Computed values

LDA gives a 5-layer stack of BN in Ab Ca Bc Ca Ab stacking (stacking written from the bottom layer up, anion sites capitalized) (remark: not checked against measurements) a distance between neighboring atomic planes at the interface of layers 1 and 2 from the bottom of 3.228 Å, a distance between neighboring atomic planes at the interface of layers 2 and 3 from the bottom of 3.229 Å, a distance between neighboring atomic planes at the interface of layers 3 and 4 from the bottom of 3.229 Å and a distance between neighboring atomic planes at the interface of layers 4 and 5 from the bottom of 3.228 Å.

rev-vdW-DF2 predicts that a 5-layer stack of WS2 in AbA BaB CbC BcB CbC stacking (sites lettered from the bottom, anions in capitals) (remark: not checked against measurements) has a distance between neighboring atomic planes at the interface of layers 1 and 2 from the bottom of 3.056 Å, a distance between neighboring atomic planes at the interface of layers 2 and 3 from the bottom of 3.050 Å, a distance between neighboring atomic planes at the interface of layers 3 and 4 from the bottom of 3.055 Å and a distance between neighboring atomic planes at the interface of layers 4 and 5 from the bottom of 3.056 Å.